{"compound": "O3-NaScO2", "method": "PET-OMat-S (machine-learned potential)", "remark": "doubtful", "mean lattice thermal conductivity at 300 K [W/(m K)]": 9.758, "lattice thermal conductivity across the c axis at 300 K [W/(m K)]": 12.21, "lattice thermal conductivity along the c axis at 300 K [W/(m K)]": 4.861, "mean lattice thermal conductivity at 300 K with a single isotope of each element [W/(m K)]": 9.761}
{"compound": "Ba2ZnWO6", "space_group": "Fm-3m", "system": "at 2 GPa", "method": "PET-OMat-S (machine-learned potential)", "mean lattice thermal conductivity at 300 K [W/(m K)]": 3.913, "mean lattice thermal conductivity at 300 K with a single isotope of each element [W/(m K)]": 3.942}